{"compound": "cleavage of fluorine from surface-bound SiCl2F2, with SiCl2F and F both staying adsorbed, on C54-TiSi2(111) terminated by silicon", "method": "rev-vdW-DF2", "remark": "DFT didn't follow the whole path", "Si-F separation at the saddle point for the dissociating bond [Å]": 1.73, "ν_imag of the transition state (magnitude, slab frozen) [cm^-1]": 37, "Bader charge on the adsorbate in the transition state (net) [e]": -0.51, "ZPE(TS) − ZPE(reactant state) [eV]": -0.03}